Computed values

SrAg2Zn2 in No. 139
functional: WC
lowest Γ-point phonon frequency excluding acoustic modes (imaginary reported as negative): 46.46 cm^-1

BeCdSn2SbAs3 in No. 8, -2.4% biaxial strain in the (001) plane
functional: r2SCAN
remark: without LO-TO splitting
highest phonon wavenumber at q = 0 (without LO–TO splitting): 485 cm^-1

Cd3Hg2SSe4 in R3m
functional: r2SCAN
remark: without LO-TO splitting
highest phonon wavenumber at q = 0 (without LO–TO splitting): 271 cm^-1

Al4NPAs2 in No. 111, -2% biaxial strain in the (001) plane
functional: HSE06
strain perpendicular to the (001) plane: 1.877 %

HgSe (mercury selenide) in No. 62, -0.75% biaxial strain in the (100) plane
functional: r2SCAN+D3(BJ)
lattice constant a: 8.475 Å
cell length b: 4.131 Å
c lattice constant: 6.273 Å
D_calc: 8.456 g/cc
mean nearest-neighbour distance: 2.562 Å
distance from selenium to the closest atom in its first coordination shell: 2.562 Å
expt.: unstrained HgSe (tiemannite, F-43m): density = 8.26 g/cm³ (given as specific gravity of mineral)

In2BAl2Sb5 in Imm2
functional: r2SCAN
remark: doubtful: the gap is so narrow that the bands may be inverted
conduction-band effective mass: 0.06 m₀

WSnO4 in Cmmm
functional: AM05
remark: doubtful: it includes the strain energy of another functional's geometry
ΔE_f: -1.60 eV/atom
expt.: WSnO4 (phase not stated): formation enthalpy = -1163 kJ/mol (298 K)

ZrTi5O3 in P31m
functional: LDA
density of states N(E) averaged over approximately E_F ± 0.2 eV: 0.372 states/eV per atom

SBr in Aea2, at 6 GPa
functional: LDA
remark: doubtful: it relaxed to a cell whose proportions differ from the given one's by over 8%; without LO-TO splitting
highest phonon wavenumber at q = 0 (without LO–TO splitting): 536 cm^-1

WNi2 in No. 63
functional: PBEsol
ρ(300 K): 17.3 micro-ohm cm

Zr2PbAsTe2 in No. 115
functional: PBEsol
theoretical bandgap: 0.00 eV

VIr3 in Pm-3m
functional: PBEsol+DMFT
largest local d moment surviving at long times in the paramagnet: 0.151 μ_B
maximum short-time (τ = 0) d-shell moment: 1.816 μ_B
m*/m_band: 1.092